First-principles data

[GGA-PBEsol] WMoRh₂ (space group Pmm2, no. 25): resistivity at 300 K = 11.1 μΩ cm
[LDA (VWN)] Sc₂PbSnO₆ (space group R3, no. 146): theoretical band gap = 2.30 eV
[MACE-MPA-0 (machine-learned potential)] HfGe2 (space group Cmcm), +1% uniaxial strain along [001] (remark: without LO-TO splitting): highest zone-center phonon frequency = 211 cm⁻¹
[RPA@r2SCAN] CuIn2 (space group Fm-3m): formation energy = -0.04 eV per atom
[r²SCAN] Rb2NaInI4 (space group P2/m), +1.5% biaxial strain in the (100) plane, other dimensions held: energy relative to the unstrained cell = 1.742 meV/atom, mean in-plane stress, positive in tension = 0.405 GPa
[SevenNet-l3i5 (machine-learned potential)] SrPt2Au3 (space group P6/mmm): elastic constant C44 = 45.57 GPa, Poisson's ratio (Hill average) = 0.357, longitudinal speed of sound in a polycrystal = 3.517 km/s, transverse speed of sound in a polycrystal = 1.658 km/s, elastic Debye temperature = 201.5 K
[GGA-PBEsol] Cu2ZnBr4 (space group P-42m), at 1.5 GPa: volume = 23.2 Å³ per atom
[PET-OMat-S (machine-learned potential)] BaSrCd₄In₂Ga₂ (space group Amm2, no. 38): shear modulus (Hill average) = 19.34 GPa, Young's modulus (Hill average) = 49.67 GPa, Poisson's ratio (Hill average) = 0.284, longitudinal speed of sound in a polycrystal = 3.171 km/s, transverse speed of sound in a polycrystal = 1.741 km/s, elastic Debye temperature = 192.2 K